First-principles data

With r²SCAN+D3(BJ), we obtain for substitutional Bi on the Te site (Bi_Te) in VPt2Se4Te2 in C2/m (substitution level 1/6) a near-Fermi-level density of states (DOS, window half-width ≈ 0.4 eV) of 0.363 states/eV per atom, a near-EF spin polarization of 33.36 %, a net μ_spin per cell of 4.592 μ_B and a maximum site-projected spin moment of 1.774 μ_B. With HSEsol+SOC, we obtain for neutral interstitial H (H_i) in WMo2VSe8 in Pmm2 (24 atoms per supercell) a near-Fermi-level density of states (DOS, window half-width ≈ 0.4 eV) of 0.162 states/eV per atom. With r2SCAN, we obtain for Sc6GeTe5 in C2/m a near-Fermi-level density of states (DOS, window half-width ≈ 0.4 eV) of 0.550 states/eV per atom, a G_VRH of 37.46 GPa, a Hill-averaged Young's modulus of 94.17 GPa, a Poisson's ratio (Hill) of 0.257, a longitudinal wave velocity of the polycrystalline aggregate of 4.586 km s⁻¹ and a polycrystalline shear wave velocity of 2.623 km s⁻¹. Calculations on substitutional Fe on the Ni site (Fe_Ni) in Co4NiAg3 in Pmm2 (substitution level 1/4) with PBEsol yield a near-Fermi-level density of states (DOS, window half-width ≈ 0.4 eV) of 1.077 states/eV per atom, a near-EF spin polarization of -69.96 %, a net μ_spin per cell of 31.72 μ_B and a maximum site-projected spin moment of 2.712 μ_B. Calculations on substitutional Pd on the Ru site (Pd_Ru) in YRuSi in P4/nmm (substitution level 1/8) with rMS-RPBEl yield a near-Fermi-level density of states (DOS, window half-width ≈ 0.4 eV) of 0.567 states/eV per atom. Calculations on a neutral Ar interstitial in Ca4AuZn in P4/mmm (24-atom cell) with PBEsol+D3(BJ) yield a near-Fermi-level density of states (DOS, window half-width ≈ 0.4 eV) of 0.764 states/eV per atom. Calculations on ordered Be2Hf0.5Zr0.5 in C2/m with HSE06 yield a near-Fermi-level density of states (DOS, window half-width ≈ 0.4 eV) of 0.452 states/eV per atom and a Be2Hf–Be2Zr mixing energy (P6/mmm endmembers as reference) of 0.366 meV/atom. Calculations on TiNi2Al in P6_3/mmc with HSE06 yield a near-Fermi-level density of states (DOS, window half-width ≈ 0.4 eV) of 0.502 states/eV per atom. Calculations on neutral interstitial O (O_i) in Pd9AgBi2 in P4/mmm (24 atoms per supercell) with PBEsol yield a near-Fermi-level density of states (DOS, window half-width ≈ 0.4 eV) of 0.661 states/eV per atom. With PBEsol, we obtain for neutral interstitial N (N_i) in Ti3In in Fm-3m (32 atoms per supercell) a near-Fermi-level density of states (DOS, window half-width ≈ 0.4 eV) of 1.356 states/eV per atom, a near-EF spin polarization of -6.95 % and a maximum site-projected spin moment of 1.025 μ_B. Calculations on Y substituting for Hf in HfTa3C2 in P-3m1 (1 in 6) with WC yield a near-Fermi-level density of states (DOS, window half-width ≈ 0.4 eV) of 0.562 states/eV per atom. With rev-vdW-DF2, we obtain for the neutral W vacancy (V_W) (site 1 of 3) in ordered TaW2.5Mo0.5 in Pbam (32 atoms per supercell) a near-Fermi-level density of states (DOS, window half-width ≈ 0.4 eV) of 0.553 states/eV per atom. Calculations on Mg2Ga in R32 with PBEsol (remark: doubtful) yield a near-Fermi-level density of states (DOS, window half-width ≈ 0.4 eV) of 0.352 states/eV per atom. With optPBE-vdW, we obtain for substitutional B on the C site (B_C) (next to 1 Mo and 1 W) in La2WMoC3 in Cm (16.7% B-doped) a near-Fermi-level density of states (DOS, window half-width ≈ 0.4 eV) of 0.552 states/eV per atom. Calculations on Ag5ZnSb in P4/mmm with HSE06 yield a near-Fermi-level density of states (DOS, window half-width ≈ 0.4 eV) of 0.305 states/eV per atom. Calculations on neutral interstitial H (H_i) in La2ScPdO6 in C2/m (30 atoms per supercell) with HSE06 (remark: doubtful: the average over energy may be far from the value at the Fermi level itself, and can even change the other way) yield a near-Fermi-level density of states (DOS, window half-width ≈ 0.4 eV) of 0.160 states/eV per atom. Calculations on TiCoNiZn in I-4m2 with HSE12 yield a near-Fermi-level density of states (DOS, window half-width ≈ 0.4 eV) of 0.264 states/eV per atom. Calculations on substitutional Cr on the Fe site (Cr_Fe) (site 1 of 4) in Fe7Co in P4/mmm (substitution level 1/28) with PBEsol (remark: doubtful) yield a near-Fermi-level density of states (DOS, window half-width ≈ 0.4 eV) of 0.826 states/eV per atom, a near-EF spin polarization of 13.15 %, a net μ_spin per cell of 67.54 μ_B and a maximum site-projected spin moment of 2.412 μ_B. With optB88-vdW, we obtain for Ag6BiAsO8 in R3 (remark: doubtful: it relaxed to a cell whose proportions differ from the given one's by over 8%) a near-Fermi-level density of states (DOS, window half-width ≈ 0.4 eV) of 0.569 states/eV per atom. Calculations on substitutional Co on the Mn site (Co_Mn) in L10 manganese aluminum (substitution level 1/16) with r²SCAN+rVV10 (remark: doubtful) yield a near-Fermi-level density of states (DOS, window half-width ≈ 0.4 eV) of 0.526 states/eV per atom, a near-EF spin polarization of -40.10 %, a net μ_spin per cell of 39.52 μ_B and a maximum site-projected spin moment of 2.935 μ_B. Calculations on the neutral Pt vacancy (V_Pt) (site 3 of 3) in La2Pt4Ga3Si in C222 (30 atoms per supercell) with r²SCAN+SOC yield a near-Fermi-level density of states (DOS, window half-width ≈ 0.4 eV) of 0.514 states/eV per atom. With HSE06, we obtain for ScZnSn in Pnma a near-Fermi-level density of states (DOS, window half-width ≈ 0.4 eV) of 0.419 states/eV per atom. With HSE06, we obtain for a neutral Ti interstitial in Ti4C2AsP in P-6m2 (32-atom cell) a near-Fermi-level density of states (DOS, window half-width ≈ 0.4 eV) of 0.302 states/eV per atom. With HSE06, we obtain for substitutional O on the N site (O_N) (4-fold site) in Ba5NbN4F2 in Amm2 (substitution level 1/16) a near-Fermi-level density of states (DOS, window half-width ≈ 0.4 eV) of 0.158 states/eV per atom.